Calculated properties

Compound	System	Theory	Remark	Ti 2p3/2 BE shift from the substrate signal [eV]
clean C54-TiSi₂(001)	surface Ti atom (bonded to 8 Si, and to Cl of the adsorbate; level with the adsorbate-free surface's top heavy atom) beside intact adsorbed SiMe3Cl, adsorbed at an areal density of 0.64/nm²	RPBE ΔSCF on r²SCAN+rVV10 geometries	its lab check passed, but had no case like this; the thin slab distorts; the surface is metastable, as it has a lower form; at best metastable, as a reacted form is lower	0.52
bare TiN (100) substrate	surface Ti atom (bonded to 5 N, and to F of the adsorbate; 0.1 Å below the adsorbate-free surface's top heavy atom; one of 2 alike) beside reacted octafluorocyclobutane (split into C4F6 (on Ti) and 2 × F (on Ti)), adsorbed at an areal density of 0.86/nm²	PBEsol ΔSCF on r²SCAN+rVV10 geometries	its lab check passed, but had no case like this; other products may be lower	0.10